Calculated properties

Crystal	Symmetry	System	Functional	Average DOS within approximately ±0.2 eV of the Fermi level [states/eV per atom]	Strain-induced change in total energy [meV/atom]	Direction-averaged in-plane stress σip (positive for tension) [GPa]
ThTc2Si2 (thorium technetium silicide)	I4/mmm, no. 139	(001) in-plane biaxial strain of -1.6%	optB86b-vdW	0.992	3.589	-2.337